Computed values

DFT-PBEsol gives TiAgAl<sub>2</sub> in P4/mmm, No. 123 an elastic Debye temperature of 401.0 K. DFT-PBEsol gives Ca<sub>2</sub>SO in P4/mmm, No. 123 an elastic Debye temperature of 534.8 K. In the lab, KTaO3 (Pm-3m) shows a Debye temperature of 594 K (cubic perovskite, from elastic constants, low-temperature limit). PET-OMAD-S (machine-learned potential) gives cubic KTaO<sub>3</sub> an elastic Debye temperature of 584.6 K. DFT-PBEsol gives RuIrCuAl in P4mm, No. 99 an elastic Debye temperature of 405.3 K.